Q: What does HSE06//r2SCAN+rVV10 give for the reaction F(g) → F(surface) on initially bare AlN(10-10), after adsorbing 13.0 F per nm² (0.93 nm² cell) (remark: not checked against measurements; a rebuilt layer, which a real surface needn't reach; not fully relaxed)?
A: The mean reaction energy between zero coverage and this coverage is -4.71 eV.

Q: What does HSE06 on r2SCAN geometries give for an O atom (bonded to 3 In and 1 Zn; 3.79 Å from the defect) at an O vacancy (charge 0; the missing O was bonded to 1 In and 3 Zn; nearest metals Zn at 1.4 Å, Zn at 1.8 Å, Zn at 1.9 Å, In at 2.3 Å and Zn at 3.0 Å) in amorphous In-Zn-O with In:Zn = 1:1 (remark: such values missed their lab check; a learned potential made the glass)?
A: The ¹⁷O quadrupolar coupling constant C_Q is 1.75 MHz.

Q: What does PBE0-D3(BJ) on r2SCAN+rVV10 geometries give for the reaction Si-O + H2O → Si-OH + H-O of one molecule with one Si-O bond in H-free amorphous silicon oxycarbide with 9 at.% C (Si42C10O64 model) (local geometry of one site picked for low-energy transition and final states: 1.68 Å bond from the attacked Si (3 O and 1 C ligands) to the leaving O (bound to 2 Si, 125° apart)) (remark: the same calculation in r2SCAN+rVV10 missed its lab check on reaction energies; the glass is a bond-switching model)?
A: The reaction energy ΔE referenced to the isolated molecule and the bare glass, negative if favorable is -1.66 eV.

Task: estimate the rev-vdW-DF2 result for the reaction MoCpCl2* → MoCpCl* + Cl* on Mo(110) (remark: this method missed its lab check; the saddle has no imaginary mode on a rigid slab; the saddle is mainly another motion than the bond's breaking).
Answer: intrinsic activation energy of the surface step, from the adsorbed reactant 0.20 eV

Task: estimate the rev-vdW-DF2 result for the reaction NiF* → Ni* + F* on Ni/Si-terminated NiSi(111) (remark: this method puts whole depositions too far uphill; a bond is so stretched that an adsorbate may be little more than its pieces).
Answer: energy change of the surface reaction, each species adsorbed on its own -1.00 eV

Q: What does a collision-limit estimate on r2SCAN-D4//PBE0-D3(BJ) give for the gas-phase reaction VO(NMe2)3 → VO(NMe2)2 + NMe2 (remark: not checked against measurements)?
A: The upper limit of log10 k∞ (k∞ in s⁻¹) at 200 °C is -11.2, the upper limit of log10 k∞ (k∞ in s⁻¹) at 300 °C is -5.7 and the upper limit of log10 k∞ (k∞ in s⁻¹) at 400 °C is -1.9.

Q: What does PBE0-D4//rev-vdW-DF2 give for the sublimation 1/2 Zn2(C10H24N3O)2(Me)2(s) → ZnC11H27N3O(g) (C10H24N3O has SMILES CN(C)CC([O-])(CN(C)C)CN(C)C) (molecular solid, P21/c, 2 f.u. per primitive cell) (remark: the same calculation in rev-vdW-DF2 missed its lab check on differences between like compounds)?
A: The static sublimation energy without vibrational contributions is 140.3 kJ/mol and the enthalpy change on sublimation at 298 K is 134.8 kJ/mol.

Q: What does RPBE//rev-vdW-DF2 give for the decomposition of surface-bound BHCl to surface-bound BCl and hydrogen adatom on Ru(0001) (remark: not checked against measurements)?
A: The energy change of the surface reaction, each species adsorbed on its own is -0.36 eV.